Simulation summary

ZnAl2SiN4 in I-42m by DFT-HSE06 -> lowest optical phonon frequency at Γ (imaginary shown as negative) 222.1 1/cm
4H-ZnS in P63mc, +1% uniaxial strain along [11-20] by DFT-r2SCAN -> lowest optical phonon frequency at Γ (imaginary shown as negative) 56.73 1/cm, average high-frequency dielectric constant 5.410, directionally averaged long-wavelength refractive index 2.326; vs measured: unstrained ZnS (cubic, F-43m): electronic permittivity 5.1 (298 K); unstrained ZnS (phase not stated): refractive index 2.37 (bulk value)
WO2 in Fm-3m by DFT-HSE06 -> lowest optical phonon frequency at Γ (imaginary shown as negative) -449.5 1/cm
ordered GeS0.5Se1.5 in Cm by SevenNet-l3i5+D3(BJ) (machine-learned potential) (remark: doubtful: it relaxed to a cell whose proportions differ from the given one's by over 8%) -> lowest optical phonon frequency at Γ (imaginary shown as negative) 60.26 1/cm
CdLa2O2 in I4/mmm by DFT-r2SCAN -> lowest optical phonon frequency at Γ (imaginary shown as negative) 64.21 1/cm
Zr3Ni2Ga in P4/mmm by DFT-HSE06 -> lowest optical phonon frequency at Γ (imaginary shown as negative) 41.97 1/cm
ordered Zn0.25Mg0.75S0.75Se0.25 in R3m, +1.5% (11-20) biaxial strain by DFT-PBEsol -> lowest optical phonon frequency at Γ (imaginary shown as negative) 40.15 1/cm, average high-frequency dielectric constant 4.793, directionally averaged long-wavelength refractive index 2.189
ordered GdNiSi2.5Ge0.5 in Amm2 by DFT-PBEsol -> lowest optical phonon frequency at Γ (imaginary shown as negative) 84.56 1/cm
Cu2AlBSe4 in I-4, +3% uniaxial strain along [001], other dimensions held by DFT-HSE06 -> lowest optical phonon frequency at Γ (imaginary shown as negative) 69.03 1/cm
ScAg2CsP2O8 in P-3m1 by SevenNet-l3i5 (machine-learned potential) -> lowest optical phonon frequency at Γ (imaginary shown as negative) -151.1 1/cm
Ga4PAs2Bi in Amm2 by PET-OMAD-S (machine-learned potential) -> lowest optical phonon frequency at Γ (imaginary shown as negative) 27.50 1/cm, mean phonon thermal conductivity κ_ph at a temperature of 300 K 6.841 W/(m·K), mean κ_lat of the monoisotopic crystal at T = 300 K 6.905 W/(m·K)
MgCl2 in P42/mnm by DFT-PBEsol -> lowest optical phonon frequency at Γ (imaginary shown as negative) 13.62 1/cm
Y2Ir2Li in Immm by DFT-PBEsol -> lowest optical phonon frequency at Γ (imaginary shown as negative) 82.16 1/cm, e-ph coupling constant 0.238, mean free path of electrons at 300 K 11.29 nm
PS2 in C2 by rVV10 -> lowest optical phonon frequency at Γ (imaginary shown as negative) 35.67 1/cm
InAl5As3Bi3 in P3m1, lattice parameters set to InAl5As3Sb3 values by SevenNet-l3i5 (machine-learned potential) -> lowest optical phonon frequency at Γ (imaginary shown as negative) 18.28 1/cm
ZnRhZrMg in F-43m by DFT (LDA) -> lowest optical phonon frequency at Γ (imaginary shown as negative) 105.6 1/cm
ordered Cd0.75Zn0.25S0.25Te0.75 in P3m1 by DFT-PBEsol -> lowest optical phonon frequency at Γ (imaginary shown as negative) 24.28 1/cm, mean phonon thermal conductivity κ_ph at a temperature of 300 K 3.801 W/(m·K), κ_lat ⊥ c at 300 K 4.147 W/(m·K), lattice thermal conductivity κ_L along c at 300 K 3.107 W/(m·K), mean κ_lat of the monoisotopic crystal at T = 300 K 3.859 W/(m·K)
Al4N3Sb in Pmm2 by PET-MAD-S 1.6 (machine-learned potential) -> lowest optical phonon frequency at Γ (imaginary shown as negative) 120.4 1/cm
Au2MgSc in P4/mmm by DFT-PBEsol -> lowest optical phonon frequency at Γ (imaginary shown as negative) 65.45 1/cm, ρ_ph(300 K) in the ab plane 14.12 uOhm cm, phonon-limited resistivity along the c axis at 300 K 11.76 uOhm cm, e-ph coupling constant 0.437, mean free path of electrons at 300 K 7.814 nm
NiPtFe in I4mm, +2.4% (110) biaxial strain by DFT-r2SCAN -> lowest optical phonon frequency at Γ (imaginary shown as negative) 106.1 1/cm
Zn2NiRu in P4/mmm by DFT-HSE06 -> lowest optical phonon frequency at Γ (imaginary shown as negative) 170.1 1/cm
Al4NP2Bi in P-4m2 by DFT (LDA) -> lowest optical phonon frequency at Γ (imaginary shown as negative) 45.19 1/cm
LiO8 in Cm, at a pressure of 1.5 GPa by DFT-r2SCAN -> lowest optical phonon frequency at Γ (imaginary shown as negative) -54.57 1/cm
Cd4Zn3S6Se in R3m, at 4 GPa by DFT-HSE06 -> lowest optical phonon frequency at Γ (imaginary shown as negative) 23.09 1/cm